Calculated properties

Compound, Method, Energy of the quartet relative to the doublet [kJ/mol]
gaseous Co(NH2NH)Cp, r2SCAN-D4//ωB97X-D3(BJ), 51.2